Formula, Space group, System, experimental value, Theory, Electron-phonon resistivity at 300 K [uOhm cm]
Hf2Si6W, #21, -, -, PBEsol, 17.4
Ta3Ru, Fm-3m, on the lattice of Ta3Nb, -, PBEsol, 11.8
AlAu, P-6m2, 3 + 3 superlattice, "AlAu (monoclinic B31, P21/m): resistivity = 12.4 μΩ cm", PBEsol, 10.1
AgHfSc4, #123, -, -, r²SCAN, 102.4
CuLaSi2, #166, -, -, PBEsol, 26.9
GeSiTi2Y2, #99, -, -, r²SCAN, 67.4
Hf2Mo3Ta, #35, -, -, PBEsol, 24.8
AgHfZn4, #191, on the lattice of MgHfZn4, -, r²SCAN, 21.2